DFT results

crystal & symmetry & functional & E$_f$ [eV atom⁻¹] \\
\hline
Hf2MgC & Cmcm & PBEsol & -0.51 \\
CaPbTe2 & P4/mmm & PBEsol & -1.00 \\